Rb2Nb3F9 in C2/m by r2SCAN → calculated density 4.17 g/cc, signed distance to the hull of all other phases (positive above) -14 meV atom⁻¹, crystal binding energy relative to isolated atoms 5.08 eV per atom
MoNb₅ in C2/m by r2SCAN+rVV10 → calculated density 8.90 g/cc, signed distance to the hull of all other phases (positive above) 8 meV atom⁻¹, crystal binding energy relative to isolated atoms 6.69 eV per atom, DOS(EF) 1.13 per eV per atom